First-principles data

C7H10NO6P (space group P-1, no. 2) / r2SCAN+rVV10 / E_form -0.75 eV atom⁻¹
Nb2HfTe2 (space group I4/mmm, no. 139) / r2SCAN+rVV10 / bulk modulus B 64 GPa
PtPdRhSc (space group Pmmm, no. 47) / r²SCAN / elastic constant C11 268 GPa / elastic constant C12 148 GPa / elastic constant C13 159 GPa / elastic constant C22 269 GPa / elastic constant C23 158 GPa / elastic constant C33 272 GPa
LaY2S4 (space group Cmcm) / r²SCAN (remark: metallic, and in good metals electrons carry most of the heat) / Pugh's ductility index (B/G) 2.02 / longitudinal speed of sound 5.45 km s⁻¹ / shear sound velocity 2.98 km s⁻¹ / average acoustic velocity 3.32 km s⁻¹ / Debye temperature T_D 342 K / minimum lattice contribution to the thermal conductivity 0.76 W/m·K
CdNaPSe4 (space group I-4, no. 82) / r2SCAN+rVV10 / E_form -0.53 eV atom⁻¹
GaBaSbF (space group P4/nmm, no. 129) / r2SCAN+rVV10 / fraction of daylight transmitted by a 10-nm-thick film 40 % / hyperbolic bandwidth 0.87 eV / mean ε2 over 800–2500 nm (interband only, no Drude term) 0.46
ThNa2Te3 (space group C2/m, no. 12) / r2SCAN+rVV10 / E_above_hull 0.0 meV/atom / energy of cohesion 4.04 eV atom⁻¹ / ρ 5.56 g cm⁻³ / formation enthalpy with spin-orbit coupling -1.350 eV atom⁻¹
Li2AgPb (space group F-43m) / r²SCAN / real part of the relative permittivity at 633 nm -3.2 / imaginary permittivity ε″ at 633 nm 2.1
Pt3PdCo2 (space group P4/mmm, no. 123) / r²SCAN / m(Co) 2.24 μB / m(Pd) 0.24 μB
Ni5Fe2Si (space group Pbam, no. 55) / r²SCAN / atomic volume 11.0 Å³/atom
SnHfSe3 (space group Pnma, no. 62) / r2SCAN+rVV10 / elastic shear modulus 17.8 GPa / Young's modulus of elasticity 44.2 GPa / Poisson's ratio σ 0.24 / ρ 6.61 g cm⁻³ / inverse volume compressibility 26.5 GPa / Ranganathan–Ostoja-Starzewski anisotropy index 1.5
Y3Pd5 (space group Cmcm) / r²SCAN / elastic constant C44 11.5 GPa / elastic constant C55 30.2 GPa / elastic constant C66 27.9 GPa
FeKAs (space group P4/nmm, no. 129) / r2SCAN+rVV10 / splitting between the top valence band and the next same-spin band 0.32 eV
BaRhPt2Ga4 (space group R-3m) / r²SCAN / CIE L* 76 / a* -2 / b* (CIELAB color) 13 / metric chroma C*_ab 13
molybdenum triiodide (space group P6_3/mcm, no. 193) / r2SCAN+U+rVV10 / electron band mass 1.40 m₀
palladium(II) selenide (space group P4_2/mbc, no. 135) / r²SCAN / electron occupation of the 4d subshell per palladium atom 9.0 / occupied Pd 4d band center relative to the valence band maximum -2.35 eV / electron occupation of the 4p subshell per selenium atom 4.3 / occupied Se 4p band center relative to the valence band maximum -3.36 eV
PdCaP (space group Pmc2_1, no. 26) / r²SCAN / ε″ (interband, 3 eV) 9.8 / ε″ (interband, 5 eV) 5.5
PtSr2LiN2 (space group Pmmm, no. 47) / r²SCAN / magnitude of e²qQ/h at the Sr site 63.9 MHz / highest zero-field quadrupole resonance frequency of the Sr nuclei 10.6 MHz
Pd2Ni5Co (space group Immm, no. 71) / r²SCAN / mean atoms-in-molecules (AIM) charge on Co 0.18 e / mean atoms-in-molecules (AIM) charge on Ni 0.05 e / mean atoms-in-molecules (AIM) charge on Pd -0.21 e
Ga3RhSc8 (space group P6_3mc, no. 186) / r²SCAN / main component V_zz of the EFG tensor at Rh 3.89 ×10²¹ V/m² / asymmetry parameter η of the Rh EFG tensor 0.00 / main component V_zz of the EFG tensor at Ga 3.77 ×10²¹ V/m² / asymmetry parameter η of the Ga EFG tensor 0.29 / magnitude of e²qQ/h at the Ga site 15.6 MHz / highest zero-field quadrupole resonance frequency of the Ga nuclei 7.91 MHz
Ga2Rb2Sb2Se (space group C2/m, no. 12) / r2SCAN+rVV10 / atomic volume 33.0 Å³/atom
C10H6Br4Cl2CoN2 (space group P-4b2, no. 117) / HSE06 / computed direct gap E_g^dir 4.03 eV
Sn3Au4AgCa2 (space group P-4m2, no. 115) / r²SCAN / reflectance at 450 nm 51 % / reflectance at 550 nm 62 % / reflectance at 633 nm 59 % / reflectance at 650 nm 59 %
Co3Hf2Sc (space group P4/mmm, no. 123) / r²SCAN / m(Sc) -0.27 μB / m(Hf) -0.22 μB
MoK2CsS4 (space group Fmm2, no. 42) / r2SCAN+rVV10 / hole effective mass along b 4.5 m₀ / hole effective mass along the a axis 5.7 m₀
PbO (space group Aem2) / r2SCAN+rVV10 / hole effective mass along the a axis 1.2 m₀ / hole effective mass along b 2.2 m₀ / effective hole mass along the crystallographic c axis 2.4 m₀
Ho2PrCs3S6 (space group C2/m, no. 12) / r2SCAN+rVV10 (remark: 4f levels left out) / E_above_hull 8 meV/atom / ρ 5.02 g cm⁻³
K4MnNp3S8 (space group R-3m) / r2SCAN+rVV10 / m(Mn) -4.48 μB / m(Np) 3.41 μB
NaY3SiS7 (space group P63) / r²SCAN / E_above_hull 60 meV/atom / energy of cohesion 5.09 eV atom⁻¹ / ρ 3.66 g cm⁻³ [experimental value: density = 3.821 g/cm³ (hexagonal, single crystal, X-ray density)]
wurtzite-derived manganese germanium nitride / r²SCAN / average Bader volume of Mn 11.4 Å³ / average Bader volume of Ge 8.7 Å³ / average Bader volume of N 13.7 Å³
Zn3IrLa2Ge4 (space group P-4m2, no. 115) / r²SCAN / CIE L* 81 / a* -2 / b* (CIELAB color) 5 / metric chroma C*_ab 5
Na2CuNiF7 (space group Imma) / r2SCAN+U / E_form -2.39 eV atom⁻¹